Q: What does DFT-PBEsol give for AgAs (space group P63/mmc)?
A: The volume per atom is 19.4 Å³/atom.